r2SCAN+rVV10//rev-vdW-DF2 run on ALD surface step Rh(CH2CHCH2)3* + O* → Rh(CH2CHCH2)2* + CH2CH(CH2)O* on Rh(211) with 7.9 nm⁻² of preadsorbed O, supercell area of 1.78 nm² (remark: the same calculation in rev-vdW-DF2 missed its lab check on clean surfaces' barriers; the barrier may be far too high, as the path may not begin at the reactant's lowest pose; the surface itself rearranges; the layer rearranges into a higher form than its reference, and a lower one may exist; only an estimate, as no saddle converged; the slab's lower magnetic state isn't used; it binds differently on the clean surface; the clean surface's cell may differ in width; the clean surface's value is doubtful) finished: energy of the transition state less that on the clean surface, both relative to the gas = 4.46 eV
rev-vdW-DF2 run on the reaction MoCl5* + Al* → MoCl4* + AlCl* on Mo(321) precovered with 5.4 Al per nm², 1.11 nm² cell (remark: this method missed its lab check on clean surfaces' barriers; the clean surface was searched harder than the layer) finished: energy of the transition state less that on the clean surface, both relative to the gas = 2.11 eV
rev-vdW-DF2 run on reaction Ir(C2H4)2(acac)* → Ir(CH3C(O)CC(CH3)O)(C2H4)2* + H* on Ir(111) precovered with 7.4 O per nm², 1.61 nm² cell, acac: acetylacetonate (remark: this method missed its lab check on clean surfaces' barriers; it binds differently on the clean surface) finished: energy of the transition state less that on the clean surface, both relative to the gas = 1.60 eV